DFT results

| Crystal | Space group | Case | Functional | Remark | Result |
|---|---|---|---|---|---|
| 4H-Ge | - | substitutional iridium atom (Ir_Ge) (site 2 of 2), on 1 of 32 sublattice sites | r²SCAN | - | lattice parameter a 4.008 Å; unit-cell parameter c 13.09 Å; ⟨d⟩ from the doped site to its 4 NNs 2.379 Å; ΔV/V (per-atom volumes) -0.146 % |
| As3Ga4InP2 | I-4m2 | - | GGA-PBEsol | - | calculated E_g^dir 0.591 eV |
| HfMg3N6Zr2 | C2/m | - | PET-OMat-S (machine-learned potential) | - | formation enthalpy -1.47 eV atom⁻¹ |
| Mo4S5Te3 | Pm | Sb substituting for Te (site 1 of 3), 1 in 6 | r2SCAN+D3(BJ) | - | total spin magnetic moment of the cell 0.959 Bohr magnetons; largest atomic spin magnetic moment 0.216 Bohr magnetons |
| B2 AlNi | Pm-3m | cadmium dopant on a nickel site (Cd_Ni), on 1 of 16 sublattice sites | r²SCAN | - | substitution energy 2.70 eV |
| SiZnZr2 | Amm2 | neutral zirconium vacancy defect (Vac_Zr) (next to 3 Si and 4 Zn), periodic cell with 28 atoms | r2SCAN+rVV10 | - | average DOS within approximately ±0.4 eV of the Fermi level 0.632 states/eV per atom |
| AlIn2Zr3 | P4/mmm | - | r²SCAN | - | average DOS within approximately ±0.2 eV of the Fermi level 0.623 states/eV per atom |
| SbSc4Te3 | I4/mmm | (100) facet, 5.8-Å-thick slab | r2SCAN+SOC | - | work function Φ 3.65 eV |
| AlSi2Zr2 | C2/c | (010) facet, 5.2-Å-thick slab | HSE | doubtful: the k-mesh, or the interpolation on it, may be too coarse | work function Φ 3.87 eV |
| Se3Ti2 | P2_1/m | - | LDA | - | average DOS within approximately ±0.2 eV of the Fermi level 0.584 states/eV per atom |
| AgCdNaSe2 | P3m1 | (11-20) facet, 6.5-Å-thick slab | GGA-PBEsol | - | ionization potential 4.88 eV |
| LuRhSn | P31m | neutral Lu-on-Rh antisite (next to 6 Lu and 3 Sn), 27-atom cell | optB88-vdW | - | average DOS within approximately ±0.4 eV of the Fermi level 0.497 states/eV per atom |
| Bi2Mg4N | I4/mmm | (100) facet, 10.9-Å-thick slab | r²SCAN | - | average DOS within approximately ±0.2 eV of the Fermi level 0.360 states/eV per atom |
| Zr3O | R-3c | Nb substituting for Zr, 1 in 24 | GGA-PBEsol | - | average DOS within approximately ±0.4 eV of the Fermi level 0.635 states/eV per atom |
| Ga4SSe3 | Cm | - | r2SCAN+D3(BJ) | - | atomic volume 23.8 Å³/atom |
| Co3O4 | Fd-3m | neutral oxygen interstitial (O_i), periodic cell with 28 atoms | r²SCAN | - | total spin magnetic moment of the cell 2 Bohr magnetons; largest atomic spin magnetic moment 2.461 Bohr magnetons |